First-principles data

amorphous InGaZnO4 of low density (5.24 g/cm³), In atom (bonded to 5 O and 1 H; to 5 O without the defect; 1.96 Å from the defect) at interstitial H (charge -1; as H on metal; nearest metals Zn at 1.6 Å, In at 2.0 Å, Ga at 2.9 Å, Ga at 3.1 Å and In at 3.3 Å) by DFT (r2SCAN) (remark: not checked against measurements; a learned potential made the glass; usually not the lowest form at this charge; without the cell's charged background, about 0.2 eV higher per unit of positive charge; with the core hole its sign may differ) => initial-state chemical shift of the In 1s binding energy from its mean in the defect-free film -0.59 eV, initial-state In 1s core-level binding energy shift relative to the same atom in the defect-free structure -0.39 eV